Calculated properties

| compound | case | method | remark | result |
|---|---|---|---|---|
| AlN | (Zn_Al–V_Al) defect complex, 0 charge state, spin-1, near-Cs symmetry | PBEsol on HSE06 geometries | the ground state is unsure; may be spin-contaminated | total spin-up minus spin-down population of the Al atoms 0.04 electrons; total spin-up minus spin-down population of the N atoms 1.98 electrons; total spin-up minus spin-down population of the Zn atoms -0.03 electrons |
| α-Al2O3 | (Si_Al–Si_Al) defect complex, +1 charge state, S = 1/2, symmetry close to C1 | HSE06 | this charge is never the stable one | total spin-up minus spin-down population of the Al atoms 0.03 electrons; total spin-up minus spin-down population of the O atoms 0.45 electrons; total spin-up minus spin-down population of the Si atoms 0.52 electrons |